Computed values

- plasma-free ALD of Rh on Rh(111) (step 1: Rh(C5H5)(CO)2, step 2: O₂, step 3: CH₃OH), doses: 10 Pa for 2 s then 100 Pa for 10 s then 100 Pa for 10 s, with 5 s purges: a mean-field microkinetic model on rev-vdW-DF2 (worse than guessing on published processes) (remark: this model missed its lab check; depends on steps whose barriers are unknown; the model has no sink for the precursor's carbon, so any that stays limits growth; rests on which adsorbates are assumed to crowd each other; the precursor may go on decomposing, so the real window may end far lower; the film may be impure) lower limit of the ALD temperature window (scanned from 50 to 400 °C) 125 °C
- thermal ALD of Ru on Ru(0001) from Ru(EtCp)(dmpd), then O2, then CH3OH, doses: 10 Pa for 2 s then 100 Pa for 10 s then 100 Pa for 10 s, with 5 s purges, dmpd: 2,4-dimethylpentadienyl: a mean-field microkinetic model on optB88-vdW//rev-vdW-DF2 (worse than guessing on published processes) (remark: this model missed its lab check; the model has no sink for the precursor's carbon, so any that stays limits growth) lower limit of the ALD temperature window (scanned from 50 to 400 °C) 225 °C
- Ir growth on Ir(111) by thermal ALD with Ir(Me-amd)(CO)₂–HI–H₂ cycles, doses: 10 Pa for 2 s then 100 Pa for 10 s then 100 Pa for 10 s, with 5 s purges, Me-amd: N,N'-dimethylacetamidinate: a mean-field microkinetic model on r2SCAN+rVV10//rev-vdW-DF2 (worse than guessing on published processes) (remark: this model missed its lab check; the model has no sink for the precursor's carbon, so any that stays limits growth; the window has gaps) lower limit of the ALD temperature window (scanned from 50 to 400 °C) 150 °C
- Mo thermal ALD on Mo(110) with Mo(CH₂CHCH₂)₄ as the precursor and O₂ as the co-reactant, doses: 10 Pa for 2 s then 100 Pa for 10 s, with 5 s purges: a mean-field microkinetic model on optB88-vdW//rev-vdW-DF2 (worse than guessing on published processes) (remark: this model missed its lab check; the precursor already loosens a ligand as it lands; the model has no sink for the precursor's carbon, so any that stays limits growth; saturation is unsure, as dense layers rebuild the surface) lower limit of the ALD temperature window (scanned from 50 to 400 °C) 400 °C
- thermal ALD of TiSi2 on Si-terminated C54-TiSi2(111) from TiF4, then SiH4, then H2, doses: 10 Pa for 2 s then 100 Pa for 10 s then 100 Pa for 10 s, with 5 s purges: a mean-field microkinetic model on r2SCAN+rVV10//rev-vdW-DF2 (worse than guessing on published processes) (remark: this model missed its lab check; some by-products' volatility is assumed; saturation is unsure, as dense layers rebuild the surface; a dose's limit may be the assumed depth at some temperatures) lower limit of the ALD temperature window (scanned from 50 to 400 °C) 200 °C